DFT results

otherwise bare Si(001)-2×1, band of the Si-Cl stretch of Cl bonded to Si (one mode per cell) at the reacting site before the step Cl* + H* → HCl(g) (at neighbouring atoms of two dimers in one row (Si-Cl and Sn-H)), lateral cell size 2.4 nm²
functional: rev-vdW-DF2
remark: not checked against measurements
per-cell infrared absorption intensity for light polarized normal to the surface: 27 km/mol

(CH3)2NNH2* dissociation to CH3N(CH2)NH2* + H* on CO/Ru(0001) with 9.8 CO species/nm², simulation cell of 1.02 nm² in the surface plane
functional: RPBE//rev-vdW-DF2
remark: the layer rearranges into a higher form than its reference, and a lower one may exist; the reactant is unbound in this method, so this means little
activation barrier relative to the adsorbed reactant: 0.79 eV

(101)-oriented α-cristobalite SiO2 with a single-silanol surface concentration of 4.9 × 10¹⁴ cm⁻², C atom (in C3H9ClSbSeSi; bonded to 3 H and Si; one of 3 alike) of the adsorbed product of the step O-SbCl2* + Se(SiMe3)2 → O-SbCl(Se(SiMe3))* + SiMe3Cl (earlier: SbCl3 binds at O-H and loses Cl as HCl), surface coverage 0.61 nm⁻²
functional: r2SCAN ΔSCF on r2SCAN+rVV10 geometries
remark: not checked against measurements; the product may have lower forms; less sure, as electrons probably drifted into a level that the hole pulls down
core-level C 1s binding-energy shift (relative to C bonded to 3 H and Si in gaseous Se(SiMe3)2): -0.30 eV
final-state (screening) part of the C 1s shift (relative to C bonded to 3 H and Si in gaseous Se(SiMe3)2): -0.53 eV

bulk CrF3 crystal (R-3c), etch reaction CrF3(s) + HCl(g) → CrF2Cl(g) + HF(g)
functional: rev-vdW-DF2//r2SCAN+rVV10
remark: only r2SCAN+rVV10 has a lab check's verdict
net reaction energy per atom removed: 2.54 eV

SiC (#186), Ga_Si at a 90° Si-core Shockley partial on the (0001) basal plane, 4H polytype, Burgers vector 1/3⟨1-100⟩, line along ⟨11-20⟩, glide plane (0001), core structure: glide set, with the single-period reconstruction, one defect per 12.3 Å of line
functional: HSE06 on r2SCAN geometries
remark: the same calculation in r2SCAN missed its lab check in Si
binding energy to the dislocation (positive = attractive) at a Fermi level 0.76 eV above the VBM: 1.87 eV
binding energy to the dislocation (positive = attractive) at a Fermi level 2.61 eV above the VBM: 0.46 eV

diffusion of the O self-interstitial along the (-101) twin boundary in monoclinic HfO2, charge state -2
functional: DD-PBE0
remark: the same calculation in r2SCAN missed its lab check; no finite-size charge correction
[-10-1] migration barrier: 1.11 eV

HNMe2 adsorbed on bare diamond(100), with symmetric dimers (2×1), coverage 0.99 per nm², intact
functional: r2SCAN+rVV10
remark: this method missed its lab check; electrons probably enter the slab's conduction band, so it's sensitive to the cell and method
E_ads (negative for stable adsorption): -1.08 eV

Co impurity at the fcc Rh Σ9 (221)[1-10] symmetric tilt GB, sitting substitutionally on Rh positions, solute excess counted as 4.62 solute atoms per nm²
functional: PBEsol + Landauer transport
remark: the same calculation in r2SCAN missed its lab check on pure metals' clean boundaries; the functionals differ widely on the added resistance; what a magnetic solute adds depends strongly on the functional; may not be converged
RA of the spin-up channel alone: 0.818 fΩ m²
spin-down RA product: 0.892 fΩ m²